Co8NiB2Si4 in I-42m by PBEsol -> N(E) within ~0.4 eV of EF 0.837 states/eV per atom
NbCo4Au in F-43m by PBEsol -> N(E) within ~0.4 eV of EF 1.334 states/eV per atom, spin polarization ratio near the Fermi energy -52.47 %, largest atomic spin magnetic moment 0.925 Bohr magnetons
Au1 Cu3 in I4/mmm, tetragonal by vdW-DF3-opt1 -> N(E) within ~0.4 eV of EF 0.297 states/eV per atom
Cr1 N1 Nb1 in P4/nmm, tetragonal, neutral point defect N_Cr, cell size N_atoms = 24 by HSE06 -> N(E) within ~0.4 eV of EF 0.306 states/eV per atom
C4 Mo1 Si3 in Pmm2, orthorhombic by HSE06 -> N(E) within ~0.4 eV of EF 0.177 states/eV per atom
B2 Mn1 Rh5 Sc2 in P4/mbm, tetragonal, point defect Co_Mn, 1/4 substitution by r2SCAN (remark: not the ground state) -> N(E) within ~0.4 eV of EF 0.354 states/eV per atom, spin polarization ratio near the Fermi energy 17.64 %, total magnetic moment per cell 16.33 Bohr magnetons, largest atomic spin magnetic moment 4.088 Bohr magnetons
monoclinic Nb6C5 by r²SCAN+SOC -> N(E) within ~0.4 eV of EF 0.339 states/eV per atom
Co2 Mo2 Ru3 in P3m1, trigonal, point defect Ni_Co (site 4 of 4), with 25% nickel by r²SCAN+rVV10 -> N(E) within ~0.4 eV of EF 0.937 states/eV per atom, spin polarization ratio near the Fermi energy -19.30 %, total magnetic moment per cell 6.043 Bohr magnetons, largest atomic spin magnetic moment 2.035 Bohr magnetons